Calculated properties

Formula & Symmetry & Case & Theory & Theoretical energy band gap [eV] \\
\hline
cubic CsSiCl$_{3}$ & #221 & - & HSE06 & 0.08 \\
orthorhombic RbPbBr$_{3}$ & #62 & - & r2SCAN+rVV10 & 3.72 \\
cubic TiAuGa & #216 & - & r2SCANh & 1.16 \\
monoclinic TlMn$_{2}$CrO$_{6}$ & #8 & - & r2SCAN+rVV10 & 1.59 \\
tetragonal TaW$_{6}$Ge & #123 & NM calculation & r2SCAN & 0.00 \\
SbBO3 & Pc & - & HSE06 & 4.41 \\
Rb2FeCl4 & I4/mmm & - & r2SCAN+U & 3.28 \\
Tl3Bi2O4I3 & P4/mmm & - & HSE06 & 2.09 \\
orthorhombic ScCrN$_{2}$ & #69 & - & HSE06 & 2.33 \\
L-SbOF & #62 & - & r2SCAN+D4 & 3.59 \\
orthorhombic U$_{2}$OsB$_{6}$ & #55 & - & r2SCAN & 0.00 \\
trigonal CsAu$_{3}$S$_{2}$ & #164 & - & HSE06 & 3.16 \\
tetragonal ordered Cd$_{0.5}$Zn$_{0.5}$F$_{2}$ & #141 & - & HSE06 & 5.37 \\
tetragonal IrAu$_{3}$Zn$_{4}$ & #139 & - & r2SCAN & 0.00 \\
tetragonal NaTlF$_{4}$ & #141 & - & HSE06 & 3.88 \\
hexagonal RbVCl$_{3}$ & #194 & - & r2SCAN+U & 3.37 \\
tetragonal CaWO$_{4}$ & - & - & HSE06 & 5.71 \\
rhombohedral LiTa(BO$_{3}$)$_{2}$ & #148 & - & HSE06 & 5.79 \\
hexagonal La$_{2}$AsTe & #194 & - & r2SCAN & 0.00 \\
orthorhombic TiNbMo & #31 & - & r2SCAN & 0.00 \\
Rb2MnBr4 & I4/mmm & - & r2SCAN & 3.40 \\
rhombohedral ScSiTe$_{3}$ & #148 & - & r2SCAN+rVV10 & 0.90 \\
Pb2MgTeO6 & Fm-3m & - & DD-r2SCANH with spin-orbit coupling & 4.49 \\
LiAuI4 & P-1 & - & HSE06 & 1.14 \\
tetragonal LiCu$_{2}$NbSe$_{4}$ & #82 & - & HSE06 & 1.34 \\
rhombohedral NiAuF$_{6}$ & #148 & - & HSE06 & 2.08 \\
CsYHgO3 & Cmcm & start: HSE06 & GW (G0W0 from HSE06) & 4.59 \\
trigonal CaCu$_{2}$S$_{2}$ & #164 & - & DD-r2SCANH with spin-orbit coupling & 2.59 \\
LaCeTeF4 & P63mc & - & r2SCAN+U & 1.44 \\
TlBiO2 & P-4 & - & r2SCAN+rVV10 & 2.19 \\
cubic HfIrAu & #216 & - & PBE & 0.00 \\
cubic LiMnF$_{3}$ & #221 & - & r2SCAN+U & 4.29 \\